compound; system; method; remark; core-level I 3d5/2 binding-energy shift (relative to I bonded to Ti in gaseous titanium tetraiodide, after adding the adsorbate-free surface's work function) [eV]
pristine (010) facet of Pnma NiSi (smallest lattice constant b); "I atom (bonded to Ti, and to Ni of the surface; one of 2 alike) of intact adsorbed TiI4, adsorption density 0.89 nm⁻²"; RPBE ΔSCF on r²SCAN+rVV10 geometries; "not checked against measurements; the thin slab distorts; the surface is metastable, as it has a lower form; partly dissociated, with a bond stretched by over 18%; at best metastable, as a reacted form is lower"; -2.34